First-principles data

When GeS$_{2}$ (P1, #1) is calculated with hybrid DFT (HSE06), the calculated smallest valence-to-conduction band separation at the same k-point is 3.99 eV and the mass per unit volume is 1.79 g/cm3. Measurements on GeS2 (orthorhombic, Fdd2) find a density of 2.94 g/cm³ (287 K).
When Lu2NiO4 (P-1) is calculated with r2SCAN+U, the calculated smallest valence-to-conduction band separation at the same k-point is 3.70 eV.
We ran r2SCAN+rVV10 on SnCdLi$_{2}$Te$_{4}$ (Pmn2$_{1}$, #31) and found that its calculated smallest valence-to-conduction band separation at the same k-point is 1.30 eV.
We ran hybrid DFT (HSE06) on OsBiO$_{4}$ (Cmcm, #63) and found that its calculated smallest valence-to-conduction band separation at the same k-point is 1.97 eV, its mass per unit volume is 9.78 g/cm3 and its energy above the convex hull of competing phases is 14 meV per atom.
We ran hybrid DFT (HSE06) on RuGaO$_{4}$ (Cmmm, #65) and found that its calculated smallest valence-to-conduction band separation at the same k-point is 1.28 eV.
We ran hybrid DFT (HSE06) on NaSb (P2$_{1}$/c, #14) and found that its calculated smallest valence-to-conduction band separation at the same k-point is 1.11 eV. When it is measured, the band gap is 0.82 eV.
We ran r2SCAN+rVV10 on Sc$_{3}$Se$_{5}$ (C2/m, #12) and found that its calculated smallest valence-to-conduction band separation at the same k-point is 0.73 eV.
We ran hybrid DFT (HSE06) on brookite TiO2 (Pbca) and found that its calculated smallest valence-to-conduction band separation at the same k-point is 3.87 eV. Measurements on TiO2 (Pbca) find a band gap of 3.2 eV (brookite).
When Mg$_{3}$Sb$_{2}$ (I-42d, #122) (spin polarisation off) is calculated with r2SCAN+rVV10, the calculated smallest valence-to-conduction band separation at the same k-point is 1.46 eV.
We ran r2SCAN+rVV10 on Zn$_{4}$PF$_{5}$ (P2$_{1}$, #4) and found that its calculated smallest valence-to-conduction band separation at the same k-point is 0.45 eV.
We ran DFT (r2SCAN) on MoLu$_{2}$O$_{5}$ (P4/m, #83) and found that its calculated smallest valence-to-conduction band separation at the same k-point is 0.69 eV.
We ran hybrid DFT (HSE06) on AlLiH$_{4}$ (P2$_{1}$2$_{1}$2, #18) and found that its calculated smallest valence-to-conduction band separation at the same k-point is 4.74 eV.
When CuLiTe (P4/nmm, #129) is calculated with hybrid DFT (HSE06), the calculated smallest valence-to-conduction band separation at the same k-point is 2.30 eV and the calculated E$_{gap}$ with SO coupling is 1.79 eV.
We ran r2SCAN+rVV10 on Pt$_{2}$SeO$_{5}$ (P-1, #2) and found that its calculated smallest valence-to-conduction band separation at the same k-point is 1.62 eV.
When Mn$_{3}$SrO$_{4}$ (P-43m, #215) is calculated with r2SCAN+U, the calculated smallest valence-to-conduction band separation at the same k-point is 1.57 eV.
We ran r2SCANh on RuNiLa$_{2}$O$_{6}$ (P2$_{1}$/c, #14) and found that its calculated smallest valence-to-conduction band separation at the same k-point is 1.41 eV, its mass per unit volume is 7.25 g/cm3 and its energy above the convex hull of competing phases is -32 meV per atom.